Computed values

Crystal  Theory  Remark  Segregation energy from the same defect in bulk IrAl (negative if bound) [eV]
diffusion of self-interstitial Ir in the plane of the Σ3 (112)/[1-10] symmetric tilt GB in IrAl (CsCl prototype)  RPBE  not checked against measurements  -2.56